DFT results

vacuum-separated Hf0.5Zr0.5O2 (101) slab containing 6 cation planes and constructed from the tetragonal structure (space group P42/nmc), indexed on a 3.6 × 3.6 × 5.2 Å cell, Hf and Zr in alternate planes, with 2 H2O taken up on each face, doped with 1 Si for Hf per 45 Å² cell, dopants in the second cation layer at the face with the higher vacuum level before doping by r2SCAN+rVV10 (remark: not checked against measurements) => solution energy (taking up α-cristobalite and giving off monoclinic HfO2) 0.447 eV per Si